Computed values

formula; symmetry; system; theory; ∫(ρ↑ − ρ↓) dV over the atom's Voronoi cell [electrons]
4H-silicon carbide; -; boron–chlorine complex (B_{Si}–Cl_{C}), 4H polytype, charge -1, spin 1/2, on the hexagonal site of C and the quasi-cubic site of Si, about C1 symmetry, nucleus: Si with 4 C at 1.88 to 1.90 Å, 2.67 Å from the atom with the most spin; DD-PBE0 on HSE06 geometries; 0.060
monoclinic HfO2; P21/c; W on Hf's site next to interstitial H, charge -1, spin 1, about C1 symmetry, nucleus: Hf with 7 O at 2.03 to 2.27 Å, 3.3 Å from the atom with the most spin; DD-PBE0 on HSE06 geometries; 0.005